Simulation summary

Within r2SCAN-D4//ωB97X-D3(BJ), the gas-phase dissociative electron attachment e⁻ + Si(OH)(OEt) → Si(OH)⁻ + OEt (remark: not checked against measurements; a structure keeps a stray imaginary mode) is found to have a thermochemical threshold energy at 0 K of 3.96 eV.
the gas-phase dissociative electron attachment e⁻ + TeMe2 → TeMe⁻ + CH3 was studied in PBE0-D3(BJ)//ωB97X-D3(BJ) (remark: not checked against measurements), where its thermochemical threshold energy at 0 K equals 0.59 eV.
the gas-phase dissociative electron attachment e⁻ + HfEtCl3 → HfEtCl2 + Cl⁻ was studied in B2GP-PLYP-D3(BJ)//ωB97X-D3(BJ) (remark: not checked against measurements), where its thermochemical threshold energy at 0 K equals 1.98 eV.
Within B2GP-PLYP-D3(BJ)//ωB97X-D3(BJ), the gas-phase ion-pair formation e⁻ + SiMe2(OSiH3) → SiMe(OSiH3)⁺ + CH3⁻ + e⁻ (remark: not checked against measurements) is found to have a thermochemical threshold energy at 0 K of 10.14 eV.
the gas-phase dissociative electron attachment e⁻ + AlH2(tBu) → AlH(tBu)⁻ + H was studied in B2GP-PLYP-D3(BJ)//ωB97X-D3(BJ) (remark: not checked against measurements), where its thermochemical threshold energy at 0 K equals 2.46 eV.
Within r2SCAN-D4//ωB97X-D3(BJ), the gas-phase dissociative electron attachment e⁻ + WCl5(NHMe) → WCl4(NHMe)⁻ + Cl (remark: not checked against measurements) is found to have a thermochemical threshold energy at 0 K of -0.32 eV.
Within B2GP-PLYP-D3(BJ)//ωB97X-D3(BJ), the electron-induced loss of a singly charged chlorine cation from gas-phase TaCl5(C2H4) leaving neutral TaCl4(C2H4) and 2 free electrons (remark: not checked against measurements) is found to have a thermochemical threshold energy at 0 K of 16.45 eV.
Within r2SCAN-D4//ωB97X-D3(BJ), the gas-phase dissociative ionization e⁻ + mmp → Me2CO⁺ + CH2OMe + 2 e⁻ (parent molecule: 1-methoxy-2-methyl-2-propoxyl radical) (remark: not checked against measurements) is found to have a thermochemical threshold energy at 0 K of 9.34 eV.
Within B2GP-PLYP-D3(BJ)//ωB97X-D3(BJ), the gas-phase DEA reaction SiCl4 + e⁻ → SiCl3⁻ + Cl (remark: not checked against measurements) is found to have a thermochemical threshold energy at 0 K of 1.75 eV.
Within B2GP-PLYP-D3(BJ)//ωB97X-D3(BJ), H⁻ formation from gaseous MoH5 by electron-induced ion-pair dissociation, leaving a rearranged MoH4⁺ fragment (remark: not checked against measurements) is found to have a thermochemical threshold energy at 0 K of 9.44 eV.
the gas-phase dissociative electron attachment e⁻ + GeEtCl3 → GeEtCl2 + Cl⁻ was studied in B2GP-PLYP-D3(BJ)//ωB97X-D3(BJ) (remark: not checked against measurements), where its thermochemical threshold energy at 0 K equals 0.49 eV.
Within PBE0-D3(BJ)//ωB97X-D3(BJ), the gas-phase dissociative ionization e⁻ + Ag(Me-amd) → Ag + Me-amd⁺ (rearranged) + 2 e⁻ (Me-amd: N,N'-dimethylacetamidinato) (remark: not checked against measurements) is found to have a thermochemical threshold energy at 0 K of 9.94 eV.
the gas-phase EI fragmentation pathway MoF4(OH) + e⁻ → [MoF4]⁺ + OH + 2e⁻ was studied in B2GP-PLYP-D3(BJ)//ωB97X-D3(BJ) (remark: not checked against measurements), where its thermochemical threshold energy at 0 K equals 12.86 eV.
Within ωB97M-V//ωB97X-D3(BJ), the electron-induced ion-pair dissociation of gaseous ZnCl(O2CH) into the ZnCl⁻ anion and a rearranged O2CH⁺ cation (remark: not checked against measurements) is found to have a thermochemical threshold energy at 0 K of 9.74 eV.
Within ωB97M-V//ωB97X-D3(BJ), the gas-phase dissociative ionization e⁻ + GeF4(SMe2) → GeF4 + Me2S⁺ + 2 e⁻ (remark: not checked against measurements) is found to have a thermochemical threshold energy at 0 K of 9.04 eV.
the gas-phase dissociative electron attachment e⁻ + YH(OMe)2 → Y(OMe)2⁻ + H was studied in r2SCAN-D4//ωB97X-D3(BJ) (remark: not checked against measurements), where its thermochemical threshold energy at 0 K equals 2.18 eV.
Within CCSD(T)//ωB97X-D3(BJ), the gas-phase dissociative ionization e⁻ + NHMe → NMe + H⁺ + 2 e⁻ (parent molecule: methylaminyl radical) (remark: not checked against measurements) is found to have a thermochemical threshold energy at 0 K of 17.18 eV.
the gas-phase dissociative ionization e⁻ + SiMe(NHMe) → SiMe⁺ + NHMe + 2 e⁻ was studied in CCSD(T)//ωB97X-D3(BJ) (remark: not checked against measurements), where its thermochemical threshold energy at 0 K equals 11.33 eV.
Within r2SCAN-D4//ωB97X-D3(BJ), free-electron attachment to gas-phase Sn(CF3) producing the atomic tin anion and neutral CF3 (remark: not checked against measurements) is found to have a thermochemical threshold energy at 0 K of 0.80 eV.
Within B2GP-PLYP-D3(BJ)//ωB97X-D3(BJ), the gas-phase ion-pair formation e⁻ + TiCl3(NHtBu) → TiCl2(NHtBu)⁺ (rearranged) + Cl⁻ + e⁻ (remark: not checked against measurements) is found to have a thermochemical threshold energy at 0 K of 7.96 eV.
Within r2SCAN-D4//ωB97X-D3(BJ), free-electron attachment to vapor-phase COBr2 releasing one bromine atom and leaving COBr⁻ as a loosely bound adduct of its fragments (remark: not checked against measurements) is found to have a thermochemical threshold energy at 0 K of -0.66 eV.
Within CCSD(T)//ωB97X-D3(BJ), the gas-phase dissociative ionization e⁻ + FeH(CO)2 → Fe(CO)2⁺ + H + 2 e⁻ (remark: not checked against measurements; a ground state's spin is unsure) is found to have a thermochemical threshold energy at 0 K of 8.87 eV.
the gas-phase dissociative electron attachment e⁻ + NEt → CH3CHN + H⁻ (parent molecule: ethylnitrene) was studied in PBE0-D3(BJ)//ωB97X-D3(BJ) (remark: not checked against measurements), where its thermochemical threshold energy at 0 K equals 0.74 eV.
the gas-phase dissociative electron attachment e⁻ + Au(CNMe) → Au + CNMe⁻ (as loosely held pieces) (CNMe: methyl isocyanide) was studied in r2SCAN-D4//ωB97X-D3(BJ) (remark: not checked against measurements), where its thermochemical threshold energy at 0 K equals 1.45 eV.
Within CCSD(T)//ωB97X-D3(BJ), the gas-phase dissociative ionization e⁻ + GeFI → GeF⁺ + I + 2 e⁻ (remark: not checked against measurements) is found to have a thermochemical threshold energy at 0 K of 10.30 eV.
the gas-phase ion-pair formation e⁻ + WCp → W⁺ + Cp⁻ + e⁻ was studied in PBE0-D3(BJ)//ωB97X-D3(BJ) (remark: not checked against measurements; a ground state's spin is unsure; a structure keeps a stray imaginary mode), where its thermochemical threshold energy at 0 K equals 9.40 eV.
the gas-phase dissociative electron attachment e⁻ + IrOF → IrF + O⁻ was studied in CCSD(T)//ωB97X-D3(BJ) (remark: not checked against measurements; some of this molecule's thresholds have a large triples correction; includes a large, rough spin-orbit shift), where its thermochemical threshold energy at 0 K equals 4.73 eV.
Within PBE0-D3(BJ)//ωB97X-D3(BJ), the electron-induced loss of a singly charged oxygen cation from gas-phase MnOF2 leaving neutral MnF2 and 2 free electrons (remark: not checked against measurements; the double hybrid and the other functionals disagree) is found to have a thermochemical threshold energy at 0 K of 16.36 eV.
Within CCSD(T)//ωB97X-D3(BJ), the gas-phase DEA reaction GaHFCl + e⁻ → GaHF⁻ + Cl (remark: not checked against measurements) is found to have a thermochemical threshold energy at 0 K of 2.64 eV.
Within B2GP-PLYP-D3(BJ)//ωB97X-D3(BJ), the gas-phase dissociative electron attachment e⁻ + GaMe(AsH3) → Ga(AsH3)⁻ + CH3 (remark: not checked against measurements) is found to have a thermochemical threshold energy at 0 K of 2.22 eV.
Within r2SCAN-D4//ωB97X-D3(BJ), the gas-phase ion-pair formation e⁻ + Ga(NEtMe)3 → Ga(NEtMe)2⁻ + NEtMe⁺ (rearranged) + e⁻ (remark: not checked against measurements) is found to have a thermochemical threshold energy at 0 K of 6.59 eV.
the gas-phase EI fragmentation pathway HfF2(OH) + e⁻ → [HfF2]⁺ + OH + 2e⁻ was studied in PBE0-D3(BJ)//ωB97X-D3(BJ) (remark: not checked against measurements), where its thermochemical threshold energy at 0 K equals 13.12 eV.